Calculated properties

With HSE06, we obtain for a (11$\bar{1}$)-oriented LiN$_{3}$ surface (C2/m) (terminated by N over LiN, from the bulk band edges) an ionization potential of 6.53 eV. Calculations on a (100)-oriented L21 TmAu$_{2}$In surface (terminated by 2 Au over TmIn and, on the other side, terminated by TmIn over 2 Au) with r2SCAN yield a mean surface energy of 1.28 J/m² and a mean tensile surface stress averaged over directions of 1.0 N/m. Calculations on Li on Zn's site in LaYZn2As2O2 (P4mm) with DD-RSH-CAM yield a transition level above valence band (0/-1) of 0.01 eV and a transition level below conduction band (0/-1) of 1.77 eV. Calculations on the point defect $\mathrm{Cd_{Se}}$ in ordered Mg$_{0.25}$Cd$_{0.75}$Se (P$\bar{4}$3m) (under the most favorable growth conditions for the defect) with r²SCAN+rVV10 with HSE06 band edges yield a formation energy with Fermi level at valence band top (charge +2) of -0.25 eV. Calculations on the point defect $\mathrm{Li_{i}}$ in Na$_{2}$Li(NH$_{2}$)$_{3}$ (P4$_{2}$/m) (atomic chemical potentials pinned by the products of host decomposition) with r²SCAN with HSE06 band edges yield a formation energy with Fermi level at valence band top (charge +1) of -2.45 eV and a formation energy with Fermi level at valence band top (charge 0) of 1.51 eV. With r2SCAN, we obtain for Al and Pd on each other's sites in δ-Pd$_{2}$Al$_{3}$ (charge: 0) an energy to exchange two nearby atoms of 1.99 eV. Calculations on a (010)-oriented C$_{16}$H$_{26}$Cu$_{2}$N$_{4}$O$_{12}$ surface (P$\bar{1}$) (terminated by H (out of H$_{2}$O) over half a layer of H, C, HO (out of H$_{2}$O) and H, from the bulk band edges) with r²SCAN+rVV10 yield an electron affinity of 3.50 eV. Calculations on the ($\mathrm{Zn_{Cu}}$–$\mathrm{Na_{Cu}}$) defect complex in cuprite (Cu$_{2}$O) with r2SCAN yield a transition level above valence band (+1/0) of 0.39 eV and a transition level above valence band (0/-1) of 0.88 eV. Calculations on a (111)-oriented cubic double perovskite Sr$_{2}$CrReO$_{6}$ surface (terminated by SrO$_{3}$ over Re) with r2SCAN yield a work function of 2.82 eV. Calculations on a (001)-oriented L10 NiCu surface (terminated by Cu over Ni) with r2SCAN yield a work function of 4.67 eV. Calculations on a random alloy of Mo0.75Sn0.25Ni3 (Pmmn) with r2SCAN yield a volume of 11.8 Å³/atom. With r2SCAN, we obtain for a (311)-oriented WN$_{2}$ surface (Fd$\bar{3}$m) (terminated by half a layer of N over W) a theoretical gap at face of 0.00 eV.